Formula & System & Theory & Lowest Hirshfeld spin population among the CH$_{2}$ groups & max Hirshfeld ρ$_{spin}$ on one CH$_{2}$ group \\
\hline
gaseous (CH2SiCl2)2⁺ & doublet, cation of: 1,1,3,3-tetrachloro-1,3-disilacyclobutane & ωB97X-D3(BJ) & 0.00 & 0.57 \\